DFT results

Crystal & Symmetry & System & Method & Remark & Result \\
\hline
Rh2Ni5Al7 & P2/m & neutral Al vacancy (site 2 of 4), 28-atom cell & SOGGA & - & density of states within about 0.4 eV of the Fermi level 0.469 states/eV per atom \\
Ti2Co & I4/mcm & neutral Ti-on-Co antisite, 24-atom cell & DFT (PBEsol) & - & density of states within about 0.4 eV of the Fermi level 1.397 states/eV per atom \\
L12 TaRh3 & Pm-3m & Sr substituting for Ta, 1 in 8 & DFT (PBEsol) & - & density of states within about 0.4 eV of the Fermi level 0.684 states/eV per atom \\
Au4In3Sn3 & P3m1 & - & HSE06 hybrid DFT & - & density of states within about 0.4 eV of the Fermi level 0.320 states/eV per atom \\
La2Rh3ZnP4 & P-4m2 & neutral P vacancy (site 2 of 3), 30-atom cell & HSE06 hybrid DFT & - & density of states within about 0.4 eV of the Fermi level 0.305 states/eV per atom \\
HfTa2NbC4 & Pmm2 & neutral tantalum-site vacancy (site 1 of 2), 32-atom cell & DFT (PBEsol) & doubtful & density of states within about 0.4 eV of the Fermi level 0.267 states/eV per atom \\
MgPd2As & Pnma & - & HSEsol & - & density of states within about 0.4 eV of the Fermi level 0.247 states/eV per atom \\
FeRhNi2 & I4/mmm & - & DFT (PBEsol) & - & density of states within about 0.4 eV of the Fermi level 1.062 states/eV per atom; spin polarisation near the Fermi level -25.61 %; largest spin moment on one atom 2.889 μB \\
Nb4O5 & P42/nmc & Sn substituting for Nb, 1 in 16 & DFT (PBEsol) & - & density of states within about 0.4 eV of the Fermi level 0.336 states/eV per atom \\
Ti2Pd9Ge & P4/mmm & zinc replacing palladium (site 3 of 4), 1 in 36 & HSE06 hybrid DFT & - & density of states within about 0.4 eV of the Fermi level 0.304 states/eV per atom \\
HfZrTa2Se8 & - & neutral selenium-site vacancy (next to 2 Hf and 1 Ta) in a sheet, 36-atom cell & HSE12s & - & density of states within about 0.4 eV of the Fermi level 0.234 states/eV per atom \\
La5Cu2Bi & I4/mcm & barium replacing lanthanum (12-fold site), 1 in 20 & HSE06 hybrid DFT & doubtful: the cells may differ in a second way, such as a distortion that only some of them made, so their differences needn't come from the stated change & density of states within about 0.4 eV of the Fermi level 0.854 states/eV per atom \\
L12 Fe3Ge & - & bismuth replacing iron, 8.33% Bi & r²SCAN+SOC & - & density of states within about 0.4 eV of the Fermi level 0.559 states/eV per atom; net spin moment of the cell 29.99 μB; largest spin moment on one atom 2.819 μB; largest orbital moment on one atom, in size 0.068 μB \\
Zr4NiSi4 & C2/m & neutral silicon-site vacancy (10-fold site), 27-atom cell & DFT-LDA & doubtful: the average over energy may be far from the value at the Fermi level itself, and can even change the other way & density of states within about 0.4 eV of the Fermi level 0.560 states/eV per atom \\
Cu7Si & Fm-3m & neutral copper-site vacancy (next to 10 Cu and 2 Si), 32-atom cell & MS1 & - & density of states within about 0.4 eV of the Fermi level 0.286 states/eV per atom \\
Zr8RhPd3 & P4/mmm & cadmium replacing palladium (site 2 of 2), 1 in 12 & r²SCAN+SOC & - & density of states within about 0.4 eV of the Fermi level 0.716 states/eV per atom \\